DFT results

crystal  symmetry  theory  remark  mixing energy relative to ScGa2AlN4 and ScB2AlN4 in the P3m1 structure [meV atom⁻¹]
Sc3GaB5Al3N12  P31m  HSE  doubtful: it includes the strain energy of another functional's geometry  -5.018